First-principles data

Compound; Symmetry; Case; Functional; Remark; ΔE_sub [eV]
hexagonal Mg₂PdGa₃; P6₃/mmc; gallium-site cadmium, 1 out of 18; SevenNet-l3i5 (machine-learned potential); -; 0.33
wollastonite-type CaGeO₃; -; calcium-site strontium (site 3 of 3), 1 out of 6; SevenNet-0 (machine-learned potential); -; 0.16
ilmenite-type CaSnO₃; -; calcium-site hafnium, 1 out of 6; r2SCAN; doubtful: two programs disagree under PBEsol; -0.08
tetragonal Ba₅Hf₄S₁₃; I4/mmm; barium-site lead (site 2 of 3), 1 out of 10; r2SCAN; -; 4.73
Ta5CN4; P-6m2; P substituting for N (site 2 of 2), 1 in 16; PET-MAD-S 1.6 (machine-learned potential); -; 3.15
rhombohedral BaTiO₃; R3m; oxygen-site bromine, 1 out of 21; MACE-MPA-0 (machine-learned potential); -; 4.05
monoclinic Y₃Ag₃Al₈; C2/m; aluminum-site germanium (5-fold site), 1 out of 16; r2SCAN; -; 0.19
Cu3Au-type VPt₃; -; platinum-site scandium, 1 out of 24; r2SCAN; doubtful: it includes the strain energy of another functional's geometry; -1.39
hardystonite (Ca₂ZnSi₂O₇); -; zinc-site bismuth, 1 out of 4; OFR2; doubtful: it includes the strain energy of another functional's geometry; 3.89
rhombohedral Pd₃AuBi₂Sb₆; R3̄; bismuth-site lead, 1 out of 8; rev-vdW-DF2; doubtful: it includes the strain energy of another functional's geometry; 0.17
cubic CrIr₃; Pm3̄m; iridium-site vanadium, 1 out of 24; PBEsol; -; -0.26
hexagonal ScTe; P6₃/mmc; scandium-site lead, 1 out of 16; r2SCAN+SOC; doubtful: it includes the strain energy of another functional's geometry; 2.78
KHS; Cmcm; Sb substituting for S, 1 in 8; HSE06; -; 3.04
KEuSiS4; P21/m; Al substituting for Si, 1 in 4; PET-OMat-S (machine-learned potential); -; -0.10
orthorhombic Au₅Cu₆Zn; Immm; gold-site gallium (site 2 of 3), 1 out of 15; PBEsol; -; -0.25
orthorhombic HgZn₃Te₄; Pmn2₁; mercury-site gallium, 1 out of 4; r2SCAN+SOC; doubtful: it includes the strain energy of another functional's geometry; 0.58